First-principles data

rutile TiO2 with 2 Al for Ti and 1 O vacancy in 16 formula units, one quasi-random cell, stress-free by DFT (LDA) (remark: not checked against measurements) → energy relative to 0.875 rutile TiO2 + 0.063 corundum Al2O3 108.6 meV per formula unit
OH-terminated amorphous Al2O3 (7.2 OH nm⁻²), reaction PH3 → PH2* + H* (with the H going to the surface's O), 1.11 nm² cell by rev-vdW-DF2//r2SCAN+rVV10 (remark: r2SCAN+rVV10 missed its lab check on barriers; one patch of a glass that a learned potential made; other bonds change too; the slab has a lower form) → ΔE‡ relative to the separated reactants 0.88 eV